Computed values

According to DFT-r2SCAN, the recoil ejection of O from the surface of initially clean Al(111) with 10.9 O atoms added per nm² (kick along the outward normal to the O atom, which has 3 O-Al bonds to the surface and lies 0.02 Å below the highest atom, 0.83 nm² cell at 0 K) has an average O-Al bond length to the surface before the kick of 1.79 Å, a pre-recoil Bader charge QB of the O that receives the kick of -1.71 e and an average QTAIM charge of the Al atoms directly bonded to it before the impulse of 1.77 e.